Calculated properties

Crystal & Space group & Case & Functional & Lowest zone-center optical phonon frequency (negative if imaginary) [cm⁻¹] \\
\hline
AsSeCl & P3m1 & +3% biaxial strain in the (0001) plane, other dimensions held & rVV10 & 79.34 \\
Hf$_2$ZrInC & P4/mmm & - & DFT-HSE06 & 121.8 \\
In6NP4As & R3 & +2% biaxial strain in the (0001) plane, other dimensions held & DFT-r2SCAN & 56.60 \\
PtPdPb & C2/m & - & DFT-PBEsol & 54.29 \\